First-principles data

crystal & symmetry & functional & result \\
\hline
K$_{2}$CaZn$_{2}$O$_{4}$ (potassium calcium zinc oxide) & C2/m, no. 12 & DFT-r2SCAN & quadrupole coupling size (Ca) 6.51 MHz; highest NQR line (Ca) 1.38 MHz; field gradient Vzz (Zn) -5.93 ×10²¹ V/m²; field gradient's asymmetry (Zn) 0.97; quadrupole coupling size (Zn) 17.5 MHz; highest NQR line (Zn) 4.65 MHz \\
Mg4Ag3Ga5 & P-1 & DFT-r2SCAN & electrons per atom (filled shells, Ag 4d) 9.8; band centre from the Fermi level (filled shells, Ag 4d) -5.52 eV; electrons per atom (filled shells, Ga 4s) 1.4; band centre from the Fermi level (filled shells, Ga 4s) -6.27 eV; electrons per atom (filled shells, Ga 4p) 2.7; band centre from the Fermi level (filled shells, Ga 4p) -3.30 eV \\
C$_{21}$H$_{14}$BrClN$_{2}$ & P$\bar{1}$, no. 2 & r2SCAN+rVV10 & electrons per atom (filled shells, C 2p) 2.8; band centre from the valence band top (filled shells, C 2p) -4.91 eV; electrons per atom (filled shells, H 1s) 0.7; band centre from the valence band top (filled shells, H 1s) -6.03 eV; electrons per atom (filled shells, N 2p) 3.2; band centre from the valence band top (filled shells, N 2p) -4.69 eV \\
Au-Zn-Ga compound Au$_{4}$ZnGa & Cmc2$_{1}$, no. 36 & DFT-r2SCAN & mean Bader charge (Au) -0.34 e; mean Bader charge (Zn) 0.66 e; mean Bader charge (Ga) 0.69 e \\